First-principles data

Crystal; Case; Theory; Remark; Result
SiO2 (amorphous, OH surface density 4.1/nm²); "etch step (*O)2Si(OH)2 + H2O(g) → (*O)Si(OH)3 + *OH (H2O breaking the Si-O back bond, with a neighbouring group of the surface as the proton's relay; once the site has reacted with 1 H2O), four-coordinate Si site, Si-O = 1.62/1.63/1.63/1.64 Å in the initial state, 1.64 Å bond dissociates, 1.45 nm² periodic cell"; transition-state theory on HSE06-D3(BJ)//r²SCAN+rVV10 with a CCSD(T) cluster correction; "r2SCAN+rVV10 missed its lab check on barriers; one patch of a glass that a learned potential made; one site of one small amorphous model; the surface is metastable, as it has a lower form"; "log base 10 of the number of barrier crossings per second per open site from the gas at 250 °C and 1 Torr -14.3; log base 10 of the number of barrier crossings per second per open site from the gas at 600 °C and 1 Torr -7.4; log₁₀[k(25 °C)/s⁻¹] for reaction from the adsorbed complex -27.1; log₁₀[k(250 °C)/s⁻¹] for reaction from the adsorbed complex -9.7; log₁₀[k(600 °C)/s⁻¹] for reaction from the adsorbed complex -0.6"
Cl-passivated Si(001)-2×1; "reaction BH3(g) + Cl* → BH2* + HCl(g) (exchange with a surface group; the two bonds swap partners) at a surface Si atom, 2.36 nm² supercell"; transition-state theory on r²SCAN+rVV10; not checked against measurements; "decadic logarithm of the rate of passage over the barrier (s⁻¹ per empty site) starting from gas at 1 Torr and 400 °C -9.0; decadic logarithm of the rate of passage over the barrier (s⁻¹ per empty site) starting from gas at 1 Torr and 600 °C -6.2; decadic logarithm of the rate of passage over the barrier (s⁻¹ per empty site) starting from gas at 1 Torr and 800 °C -4.4; decadic logarithm of the rate of passage over the barrier (s⁻¹ per empty site) starting from gas at 1 Torr and 1000 °C -3.2"